DFT results

The Al_Ga–Ge_Ga pair in β-Ga2O3 (space group C2/m) (charge +1, on the Ga site with 6 O at 1.94 to 2.07 Å and the Ga site with 4 O at 1.84 to 1.87 Å, atom: O with 1 Ge at 1.77 Å, 1 Al at 1.96 Å and 1 Ga at 2.03 Å, 1.8 Å from the defect) was studied in r2SCAN ΔSCF (remark: such values missed their lab check), where its core-level O 1s binding-energy shift (relative to the same site in the perfect crystal) equals 1.08 eV, its core-level O 1s binding-energy shift (relative to the mean over O's sites in the perfect crystal) equals 0.86 eV, its initial-state part of the O 1s shift (relative to the same site in the perfect crystal) equals 0.95 eV and its final-state (screening) part of the O 1s shift (relative to the same site in the perfect crystal) equals 0.13 eV.
Within HSE06 ΔSCF on r2SCAN geometries, an O atom (neighbours Zn at 1.91 Å (which has 4 O), Zn at 2.04 Å (5 O), In at 2.11 Å (5 O), In at 2.24 Å (6 O)) in amorphous oxide with a metal composition of In:Ga:Zn = 3:1:1 (defect-free, quenched sample 8) (remark: not checked against measurements; a learned potential made the glass) is found to have a core-level O 1s binding-energy shift (relative to its element's mean in the defect-free film) of -0.35 eV.
An O atom (neighbours Ga at 1.84 Å (which has 4 O), Zn at 2.13 Å (4 O), In at 2.24 Å (5 O), In at 2.57 Å (6 O); 2.79 Å from the defect) at an O vacancy holding one H (charge +1; as H on metal; the missing O was bonded to 1 Ga and 3 Zn; nearest metals Zn at 1.8 Å, Zn at 2.0 Å, Zn at 2.3 Å, Ga at 2.9 Å and Zn at 3.4 Å) in amorphous oxide with a metal composition of In:Ga:Zn = 2:1:3 was studied in LAK ΔSCF on r2SCAN geometries (remark: not checked against measurements; a learned potential made the glass; without the cell's charged background, about 0.2 eV higher per unit of positive charge), where its core-level O 1s binding-energy shift (relative to its element's mean in the defect-free film) equals 0.26 eV.
The O atom (of those within 4 Å) whose 1s level changes most at an O vacancy (charge +2) in InGaZnO4 (amorphous, low density, 5.24 g/cm³) was studied in HSE06 ΔSCF on r2SCAN geometries (remark: not checked against measurements; a learned potential made the glass; without the cell's charged background, about 0.2 eV higher per unit of positive charge; some sites aren't minima in HSE06; most sites include a lasting rearrangement of the glass), where its core-level O 1s binding-energy shift (relative to its element's mean in the defect-free film, mean over the 4 sites where it's bonded to 2 In and 1 Zn) equals -0.19 eV.